Task: estimate the PBEsol ΔSCF on r2SCAN+rVV10 geometries result for a surface Ti atom (bonded to 5 N, and to F of the adsorbate; 0.2 Å above the adsorbate-free surface's top heavy atom; one of 3 alike) beside reacted ClF3 (split into Cl (on Ti) and 3 × F (on Ti)) on clean TiN(100) (coverage 0.86 per nm²) (remark: its lab check passed, but had no case like this; its calibration, in a metal, may not carry over; other products may be lower).
Answer: core-level Ti 2p3/2 binding energy (from the Fermi level, calibrated to one measured line) 455.63 eV